Relaxed structures from a DFT study of Cd on Al's site at the P core of the 30° Shockley partial in AlP (F-43m)

They can include metastable forms and reference structures, such as a clean host or a free molecule. Learned potentials proposed many of the starting structures, and made any amorphous part.

The host after the guest has left (288 Al and 288 P atoms), relaxed in r2SCAN:
576
Lattice="20.7067 -18.9869 0.9243 19.6401 18.9869 -0.847 0 0 15.4947" pbc="T T T"
P 12.064 9.064 -0.365
Al 14.314 9.852 -0.254
Al 27.749 9.879 -0.301
P 16.601 5.914 -0.203
P 23.326 5.916 -0.163
Al 18.839 6.7 -0.166
Al 25.547 6.716 -0.209
P 18.818 9.071 -0.184
P 25.524 9.076 -0.221
Al 21.055 9.862 -0.174
P 14.339 12.236 -0.236
Al 16.591 13.018 -0.159
Al 23.297 13.028 -0.167
P 21.168 2.754 -0.084
Al 23.384 3.551 -0.097
P 21.06 12.232 -0.143
P 16.643 15.395 -0.08
P 23.319 15.394 -0.092
Al 21.305 0.387 0.036
Al 18.896 16.2 -0.05
Al 12.556 -2.815 0.245
Al 25.932 -2.779 0.239
P 28.292 -6.72 0.377
Al 10.372 -6.078 0.444
P 10.401 -3.762 0.45
P 30.558 -3.496 0.389
Al 30.537 -5.902 0.468
P 8.109 -6.76 0.578
Al 5.907 -2.777 0.705
Al 32.829 -2.736 0.779
P 5.956 -0.407 0.909
Al 3.791 0.413 0.948
P 39.736 -0.409 1.011
P 32.971 -0.361 1.114
Al 37.537 0.4 1.059
P 4.082 2.776 1.167
Al 6.378 3.507 1.253
P 6.421 5.895 1.335
Al 33.311 3.631 1.415
P 33.354 5.983 1.461
Al 8.684 6.658 1.494
P 9.264 -0.615 1.621
P 11.033 2.695 1.595
P 31.083 2.924 1.581
P 13.216 5.905 1.642
Al 28.878 6.775 1.614
P 28.875 9.121 1.621
Al 10.94 9.874 1.552
Al 13.268 3.525 1.711
P 26.673 5.931 1.721
Al 15.46 6.694 1.72
P 15.448 9.072 1.693
Al 24.408 9.869 1.725
P 17.809 2.759 1.82
P 24.509 2.756 1.846
Al 20.035 3.547 1.841
Al 26.717 3.566 1.794
P 19.972 5.916 1.778
Al 22.202 6.707 1.774
P 22.177 9.074 1.759
Al 17.693 9.857 1.75
P 17.707 12.232 1.779
P 24.408 12.233 1.754
Al 19.95 13.025 1.801
P 29 -0.428 1.907
Al 11.382 0.351 1.921
P 19.99 15.397 1.877
Al 22.23 16.206 1.863
P 15.764 -0.405 1.978
P 22.423 -0.411 1.992
Al 17.968 0.393 1.964
Al 24.632 0.389 1.98
P 18.072 -16.216 2.114
Al 20.314 -15.413 2.084
P 20.331 -3.562 2.109
Al 15.866 -2.772 2.113
Al 22.559 -2.779 2.117
P 20.384 -13.042 2.162
Al 22.631 -12.255 2.176
Al 15.945 -12.227 2.222
P 22.652 -9.881 2.201
Al 18.178 -9.081 2.204
P 18.155 -6.715 2.189
P 24.89 -6.731 2.22
Al 13.691 -5.947 2.25
Al 20.387 -5.931 2.173
P 13.661 -3.585 2.191
P 27.09 -3.571 2.205
Al 31.053 0.65 2.169
P 15.945 -9.866 2.251
Al 24.9 -9.108 2.25
Al 27.133 -5.948 2.29
Al 9.258 -2.905 2.326
Al 29.324 -2.755 2.251
P 29.408 -9.929 2.38
Al 11.483 -9.127 2.367
P 11.485 -6.789 2.381
P 31.667 -6.713 2.431
Al 6.999 -5.959 2.532
Al 33.926 -5.952 2.617
P 7.011 -3.602 2.598
P 33.979 -3.569 2.694
Al 36.252 -2.789 2.792
Al 7.303 0.309 2.792
P 2.674 -0.406 2.851
Al 0.491 0.407 2.897
P 36.443 -0.417 2.984
Al 34.238 0.373 3.054
P 7.556 2.678 3.174
P 34.387 2.757 3.304
Al 32.241 6.774 3.417
Al 9.838 3.436 3.483
P 9.821 5.844 3.454
P 29.998 6.039 3.541
P 12.068 9.07 3.509
Al 30.028 3.697 3.558
Al 12.063 6.675 3.557
Al 14.318 9.855 3.62
Al 27.753 9.897 3.573
P 14.342 12.238 3.638
P 14.428 2.755 3.684
P 27.86 2.763 3.713
Al 16.661 3.545 3.738
P 16.603 5.918 3.672
P 23.328 5.919 3.712
Al 18.84 6.703 3.708
Al 25.551 6.723 3.661
P 18.821 9.075 3.69
P 25.529 9.085 3.652
Al 21.059 9.866 3.699
P 21.067 12.237 3.728
Al 16.594 13.02 3.718
Al 23.303 13.036 3.703
P 21.166 2.755 3.792
Al 23.384 3.552 3.775
P 16.648 15.396 3.801
P 23.339 15.403 3.77
Al 18.903 16.201 3.831
P 12.415 -0.421 3.926
P 19.08 -0.401 3.924
P 25.756 -0.411 3.936
Al 14.611 0.387 3.884
Al 21.296 0.388 3.916
Al 27.966 0.382 3.879
P 21.417 -16.209 4.01
Al 23.677 -15.417 4.03
Al 19.197 -2.768 4.035
Al 16.974 -15.416 4.066
P 17.041 -13.044 4.141
P 23.748 -13.042 4.111
Al 19.279 -12.249 4.108
P 19.292 -9.878 4.136
Al 21.532 -9.093 4.136
P 21.516 -6.721 4.117
Al 17.03 -5.922 4.126
Al 23.755 -5.942 4.144
P 16.976 -3.556 4.065
P 23.703 -3.569 4.072
Al 12.52 -2.786 4.109
Al 25.935 -2.776 4.111
Al 26.01 -12.282 4.184
P 26.036 -9.895 4.196
Al 14.827 -9.073 4.197
P 14.804 -6.712 4.191
P 28.298 -6.715 4.246
P 30.57 -3.472 4.241
P 12.599 -9.863 4.3
Al 28.287 -9.112 4.295
Al 10.35 -5.974 4.303
Al 30.541 -5.885 4.334
P 10.335 -3.632 4.284
P 8.111 -6.739 4.449
Al 5.933 -2.76 4.567
Al 32.864 -2.77 4.633
P 6.016 -0.392 4.685
Al 3.833 0.404 4.771
Al 31.13 0.651 4.778
P 39.753 -0.409 4.911
Al 37.552 0.397 4.949
P 33.19 -0.435 5.02
P 4.097 2.771 5.027
Al 6.397 3.494 5.102
P 6.429 5.888 5.193
Al 33.345 3.641 5.262
P 33.368 5.992 5.325
Al 8.688 6.658 5.362
Al 10.941 9.877 5.423
P 11.028 2.708 5.479
P 31.14 2.906 5.468
P 13.217 5.909 5.517
Al 28.88 6.79 5.488
P 28.873 9.14 5.502
P 9.12 -0.533 5.563
Al 13.257 3.528 5.591
Al 26.723 3.571 5.631
P 26.677 5.938 5.592
Al 15.46 6.697 5.595
Al 22.201 6.709 5.646
P 15.451 9.075 5.569
P 22.177 9.076 5.633
Al 17.697 9.86 5.624
Al 24.408 9.874 5.597
P 24.406 12.236 5.626
P 17.801 2.76 5.697
P 24.515 2.759 5.716
Al 20.029 3.547 5.715
P 19.971 5.916 5.653
P 17.716 12.235 5.653
Al 19.96 13.03 5.674
Al 22.261 16.212 5.733
P 29.21 -0.353 5.824
Al 11.219 0.344 5.831
Al 17.931 0.392 5.84
P 20.013 15.403 5.751
P 15.711 -0.395 5.86
P 22.428 -0.408 5.869
Al 24.639 0.392 5.851
P 18.078 -16.216 5.984
Al 20.32 -15.415 5.958
P 20.39 -13.042 6.036
Al 22.636 -12.253 6.05
Al 20.389 -5.928 6.046
P 20.332 -3.559 5.982
Al 15.834 -2.761 5.989
Al 22.561 -2.776 5.99
Al 15.955 -12.219 6.09
P 15.95 -9.859 6.122
P 22.659 -9.878 6.074
Al 18.182 -9.077 6.076
Al 24.907 -9.1 6.12
P 18.157 -6.711 6.062
P 24.904 -6.719 6.091
Al 13.669 -5.916 6.126
P 13.618 -3.553 6.07
P 27.124 -3.547 6.071
Al 29.362 -2.714 6.109
Al 11.466 -9.063 6.241
Al 27.149 -5.931 6.158
Al 9.204 -2.754 6.205
P 29.41 -9.928 6.251
P 11.444 -6.705 6.26
P 31.667 -6.709 6.3
Al 6.994 -5.949 6.403
Al 33.929 -5.964 6.496
P 7.004 -3.601 6.467
P 33.984 -3.584 6.576
Al 7.268 0.36 6.626
Al 36.254 -2.792 6.672
P 2.756 -0.4 6.724
Al 0.55 0.4 6.778
P 36.46 -0.419 6.888
Al 34.283 0.428 6.925
P 7.53 2.719 7.057
P 34.415 2.789 7.172
P 9.817 5.854 7.331
Al 32.245 6.781 7.27
Al 9.819 3.448 7.351
Al 30.005 3.67 7.382
P 30.01 6.014 7.405
Al 12.061 6.676 7.433
P 12.068 9.073 7.383
P 16.599 5.917 7.547
Al 25.55 6.728 7.53
P 25.53 9.091 7.526
Al 14.319 9.853 7.497
Al 27.752 9.912 7.45
P 14.346 12.236 7.518
P 14.415 2.755 7.562
P 27.838 2.79 7.582
Al 16.65 3.543 7.615
Al 23.384 3.555 7.641
P 23.328 5.922 7.585
Al 18.837 6.703 7.582
P 18.821 9.076 7.565
Al 21.059 9.869 7.573
P 21.072 12.24 7.604
Al 16.599 13.019 7.593
Al 23.31 13.041 7.579
Al 28 0.433 7.7
P 21.165 2.757 7.663
P 16.657 15.396 7.677
P 23.354 15.41 7.653
Al 18.916 16.2 7.704
P 12.328 -0.401 7.838
P 19.074 -0.401 7.786
P 25.804 -0.405 7.796
Al 14.546 0.387 7.778
Al 21.291 0.389 7.783
P 21.431 -16.211 7.881
Al 17.006 -15.404 7.94
Al 23.692 -15.423 7.893
P 16.967 -3.555 7.929
P 23.717 -3.562 7.942
Al 19.19 -2.768 7.903
P 17.052 -13.035 8.012
P 23.755 -13.046 7.982
Al 26.014 -12.28 8.044
Al 19.289 -12.244 7.981
P 19.3 -9.874 8.008
Al 21.539 -9.089 8.008
P 21.524 -6.716 7.987
Al 17.025 -5.921 7.994
Al 23.764 -5.937 8.014
Al 12.473 -2.759 8.002
Al 25.954 -2.776 7.974
P 26.037 -9.893 8.064
Al 14.825 -9.068 8.063
P 14.797 -6.708 8.053
P 28.296 -6.715 8.119
P 30.56 -3.486 8.114
P 12.593 -9.852 8.154
Al 28.288 -9.113 8.166
Al 10.313 -5.881 8.201
Al 30.54 -5.899 8.208
P 10.255 -3.515 8.206
P 8.102 -6.722 8.329
Al 5.958 -2.769 8.444
Al 32.839 -2.8 8.496
P 6.131 -0.401 8.582
Al 3.921 0.398 8.661
P 33.092 -0.414 8.815
P 39.778 -0.411 8.783
Al 37.578 0.401 8.829
P 4.101 2.772 8.903
Al 6.378 3.537 8.972
Al 33.371 3.65 9.124
P 6.423 5.92 9.068
Al 31.103 0.645 9.201
P 33.363 5.994 9.186
Al 8.687 6.666 9.239
P 31.128 2.93 9.33
Al 10.942 9.876 9.299
P 10.998 2.695 9.354
P 13.209 5.899 9.394
Al 28.884 6.777 9.353
P 15.449 9.07 9.446
P 28.875 9.128 9.369
Al 13.239 3.513 9.468
Al 26.706 3.583 9.509
P 19.968 5.916 9.525
P 26.675 5.944 9.463
Al 15.453 6.69 9.471
Al 22.198 6.71 9.518
P 22.177 9.078 9.507
Al 17.694 9.858 9.499
Al 24.407 9.876 9.471
P 17.715 12.234 9.529
P 24.409 12.239 9.506
Al 19.96 13.029 9.549
P 17.798 2.758 9.569
P 24.508 2.759 9.585
Al 20.026 3.547 9.586
P 20.014 15.402 9.629
Al 22.263 16.212 9.61
P 15.716 -0.401 9.717
P 22.442 -0.408 9.726
P 29.123 -0.393 9.725
Al 17.93 0.39 9.701
Al 24.655 0.394 9.71
Al 20.336 -15.416 9.832
P 20.336 -3.559 9.847
Al 11.193 0.342 9.804
P 18.091 -16.214 9.863
P 20.395 -13.043 9.909
Al 22.642 -12.255 9.921
P 22.661 -9.879 9.947
Al 18.183 -9.078 9.945
P 18.159 -6.712 9.926
Al 20.391 -5.928 9.915
P 13.614 -3.563 9.931
P 27.117 -3.553 9.949
Al 15.829 -2.766 9.856
Al 22.566 -2.777 9.857
Al 15.958 -12.221 9.959
P 15.949 -9.862 9.986
Al 24.908 -9.103 9.992
P 24.902 -6.722 9.965
Al 13.668 -5.922 9.993
Al 27.147 -5.94 10.034
Al 29.364 -2.774 10.003
P 29.41 -9.921 10.127
Al 11.465 -9.067 10.098
P 11.441 -6.708 10.111
P 31.667 -6.709 10.176
Al 6.997 -5.942 10.288
Al 9.225 -2.744 10.255
Al 33.927 -5.957 10.368
P 7.012 -3.591 10.366
P 33.972 -3.567 10.447
Al 36.25 -2.794 10.539
P 2.774 -0.398 10.591
Al 0.561 0.399 10.649
Al 7.227 0.388 10.58
P 36.411 -0.413 10.735
P 9.307 -0.504 10.836
Al 34.233 0.444 10.788
P 7.49 2.753 10.925
P 34.4 2.797 11.048
Al 32.248 6.766 11.142
Al 9.791 3.434 11.225
P 9.811 5.845 11.208
Al 29.977 3.667 11.289
P 30.009 6.005 11.277
Al 12.054 6.669 11.308
P 12.066 9.067 11.258
Al 27.751 9.895 11.32
P 14.418 2.74 11.435
P 16.597 5.912 11.421
Al 25.544 6.726 11.404
P 18.819 9.072 11.438
P 25.526 9.086 11.398
Al 14.314 9.854 11.371
Al 21.057 9.865 11.447
P 14.338 12.242 11.392
P 21.163 2.755 11.531
P 27.817 2.79 11.458
Al 16.65 3.54 11.488
Al 23.377 3.555 11.513
P 23.325 5.921 11.455
Al 18.836 6.7 11.456
P 21.067 12.235 11.479
Al 16.593 13.021 11.465
Al 23.304 13.035 11.455
P 16.645 15.4 11.548
P 23.341 15.404 11.534
P 19.085 -0.404 11.641
Al 21.297 0.387 11.64
Al 27.958 0.441 11.632
Al 18.904 16.201 11.573
P 12.433 -0.426 11.743
P 25.778 -0.412 11.673
Al 14.622 0.373 11.67
P 21.433 -16.213 11.761
Al 17.004 -15.403 11.813
Al 23.691 -15.424 11.771
P 16.977 -3.563 11.789
P 23.711 -3.566 11.815
Al 19.197 -2.771 11.769
P 17.046 -13.035 11.885
P 23.753 -13.047 11.858
Al 26.01 -12.273 11.924
Al 19.287 -12.246 11.852
P 19.296 -9.875 11.88
P 26.033 -9.889 11.943
Al 14.828 -9.081 11.931
Al 21.536 -9.091 11.881
P 14.805 -6.722 11.914
P 21.52 -6.718 11.86
Al 17.03 -5.928 11.861
Al 23.76 -5.942 11.889
Al 12.516 -2.785 11.891
Al 25.946 -2.783 11.856
P 12.597 -9.873 12.007
Al 28.286 -9.114 12.043
P 28.292 -6.716 11.997
P 30.555 -3.495 12.006
Al 10.348 -5.974 12.098
Al 30.538 -5.909 12.088
P 10.327 -3.633 12.141
P 8.109 -6.742 12.203
Al 5.938 -2.77 12.326
Al 32.832 -2.793 12.382
P 6.059 -0.398 12.5
P 39.743 -0.406 12.637
Al 3.867 0.402 12.566
P 33.058 -0.401 12.693
Al 37.534 0.402 12.695
P 4.087 2.775 12.789
Al 6.365 3.541 12.856
Al 33.36 3.646 13.02
P 6.417 5.921 12.951
P 33.357 5.99 13.067
Al 8.683 6.664 13.113
Al 31.088 0.647 13.226
P 10.975 2.65 13.224
P 31.114 2.934 13.221
Al 28.876 6.77 13.23
P 28.874 9.115 13.238
Al 10.94 9.874 13.173
Al 13.23 3.485 13.337
P 13.199 5.876 13.266
P 26.666 5.94 13.335
Al 15.446 6.68 13.342
P 15.443 9.062 13.316
Al 24.404 9.863 13.346
P 17.811 2.758 13.439
Al 26.69 3.582 13.398
P 19.971 5.915 13.399
Al 22.2 6.705 13.394
P 22.174 9.071 13.381
Al 17.689 9.852 13.371
P 17.708 12.228 13.399
P 24.399 12.224 13.38
Al 19.952 13.024 13.421
P 24.494 2.756 13.456
Al 20.036 3.547 13.46
P 19.997 15.397 13.498
Al 22.239 16.209 13.484
P 15.795 -0.413 13.59
P 22.415 -0.413 13.595
P 29.091 -0.404 13.606
Al 11.168 0.291 13.642
Al 17.986 0.393 13.577
Al 24.618 0.391 13.584
P 18.076 -16.215 13.739
Al 20.324 -15.416 13.706
P 20.33 -3.563 13.72
Al 15.868 -2.779 13.73
Al 22.558 -2.781 13.732
P 20.388 -13.043 13.783
Al 22.636 -12.256 13.795
Al 15.953 -12.224 13.837
P 22.656 -9.881 13.822
Al 18.179 -9.081 13.819
P 18.155 -6.715 13.801
P 24.896 -6.725 13.842
Al 20.387 -5.932 13.789
P 13.665 -3.596 13.802
P 27.106 -3.557 13.83
P 15.945 -9.865 13.862
Al 24.904 -9.106 13.871
Al 13.694 -5.954 13.867
Al 27.141 -5.943 13.914
Al 29.354 -2.78 13.898
P 29.408 -9.924 14.002
Al 11.484 -9.134 13.972
P 11.488 -6.798 13.981
P 31.665 -6.713 14.053
Al 9.22 -2.907 14.13
Al 6.989 -5.976 14.158
Al 33.921 -5.947 14.245
P 6.982 -3.624 14.241
P 33.959 -3.556 14.333
Al 36.237 -2.788 14.415
P 2.713 -0.402 14.469
Al 0.517 0.403 14.513
Al 7.093 0.385 14.506
P 36.38 -0.408 14.609
Al 34.185 0.432 14.725
P 9.196 -0.608 14.812
P 7.495 2.733 14.802
P 34.384 2.793 14.938
Al 32.243 6.752 15.035
Al 9.805 3.434 15.1
P 9.81 5.841 15.079
Al 29.967 3.674 15.189
P 29.997 6.014 15.15
Al 12.056 6.667 15.178
P 14.432 2.743 15.301
P 27.805 2.783 15.326
Al 16.662 3.543 15.356
P 12.505 -0.451 15.518
P 19.096 -0.404 15.536
P 25.729 -0.413 15.533
Al 14.673 0.38 15.5
Al 27.911 0.427 15.499
P 21.42 -16.211 15.635
Al 16.985 -15.406 15.692
Al 23.678 -15.418 15.652
P 23.747 -13.044 15.733
Al 19.279 -12.247 15.728
P 21.513 -6.721 15.735
Al 17.036 -5.931 15.742
P 16.988 -3.566 15.677
P 23.699 -3.57 15.69
Al 19.206 -2.772 15.651
P 17.038 -13.037 15.763
Al 26.008 -12.281 15.809
P 19.29 -9.876 15.755
P 26.032 -9.896 15.821
Al 14.829 -9.088 15.814
Al 21.53 -9.093 15.756
P 14.813 -6.729 15.802
Al 23.753 -5.944 15.764
P 12.602 -9.889 15.902
Al 28.284 -9.115 15.918
